Calculated properties

SnSe<sub>2</sub>/TeO<sub>2</sub> heterobilayer | r2SCAN+rVV10 | binding energy 13.6 meV/Å² | spacing 3.14 Å | interface dipole 0.0521 eV
Mo<sub>0.75</sub>W<sub>0.25</sub>Se<sub>2</sub>/PtSeTe heterobilayer | r2SCAN+rVV10 | binding energy 15.9 meV/Å² | spacing 3.66 Å | interface dipole 0.0922 eV
MoSSe on MoSe2 | r2SCAN+rVV10 | binding energy 17.4 meV/Å² | spacing 3.54 Å | interface dipole -0.00633 eV
Bi<sub>2</sub>Te<sub>2</sub>Se/WSe<sub>2</sub> heterobilayer | r2SCAN+rVV10 | binding energy 15.3 meV/Å² | spacing 3.62 Å
MoTe2 on MoS2 | r2SCAN+rVV10 | binding energy 17.5 meV/Å² | spacing 3.63 Å | interface dipole -0.109 eV
HfNBr/BiOI heterobilayer | r2SCAN+rVV10 | binding energy 12.5 meV/Å² | spacing 3.66 Å | interface dipole 0.123 eV
BiTeCl/SiH heterobilayer | r2SCAN+rVV10 (remark: unreliable, as it has next to no gap) | binding energy 6.75 meV/Å² | spacing 2.61 Å | interface dipole 0.0497 eV
PtTeS/PdS<sub>2</sub> heterobilayer | r2SCAN+rVV10 | binding energy 16.9 meV/Å² | spacing 3.07 Å | interface dipole 0.309 eV
BiTeCl/MgAl<sub>2</sub>S<sub>4</sub> heterobilayer | r2SCAN+rVV10 | binding energy 10.2 meV/Å² | spacing 3.36 Å | interface dipole 0.0117 eV
WS<sub>2</sub>/MoSSe heterobilayer | r2SCAN+rVV10 | binding energy 17.8 meV/Å² | spacing 3.50 Å | interface dipole 0.0284 eV
ZrS<sub>3</sub>/CdI<sub>2</sub> heterobilayer | r2SCAN+rVV10 | binding energy 12.5 meV/Å² | spacing 3.58 Å | interface dipole 0.0128 eV
CdI<sub>2</sub>/PtO<sub>2</sub> heterobilayer | r2SCAN+rVV10 | binding energy 13.0 meV/Å² | spacing 3.17 Å | interface dipole -0.178 eV